Q: What does DFT-r2SCAN give for CrRuP$_{4}$ (space group P2/m)?
A: The m$_{e}$* is 1.02 mₑ.

Task: estimate the r2SCAN+rVV10 result for AgGaSiTe$_{4}$ (space group I$\bar{4}$).
Answer: formation enthalpy -0.21 eV atom⁻¹

Task: estimate the DFT-r2SCAN result for W2ReOs4BeB2 (space group P4/mbm) (wavelength: 633, thickness: 10).
Answer: lowest plasma energy ħω_p over all polarisations 2.00 eV, intermediate-to-maximum principal plasma frequency ratio 0.33, reflectance at 633 nm 54 %, −ε′/ε″ (633 nm) 0.00, CIELAB lightness 78 and a* (redness/greenness) 0.00

Q: What does isotropic Eliashberg theory in PBEsol give for Rh$_{6}$BiSbAs$_{3}$ (space group P$\bar{6}$m2)?
A: The T$_{c}$ (isotropic Migdal–Eliashberg) is 0.6 K.

Q: What does DFT (LDA) give for Cu$_{4}$Zn$_{3}$Ga (space group Im$\bar{3}$m) (compare: elements)?
A: The volume in the local-density approximation is 11.96 A^3/atom and the LDA formation energy is -0.107 eV atom⁻¹.

Q: What does DFT-r2SCAN give for B2 LaIn?
A: The calculated density is 6.80 g/cm³, the cohesive energy (E$_{coh}$) is 3.81 eV atom⁻¹ and the DOS at E$_{F}$ is 0.42 per eV per atom.

Task: estimate the r2SCAN+rVV10 result for TiBeB (space group Imma).
Answer: computed E$_{g}$ 0.00 eV

Task: estimate the DFT-r2SCAN result for K$_{2}$BiH (space group Pnma).
Answer: computed E$_{g}$ 1.07 eV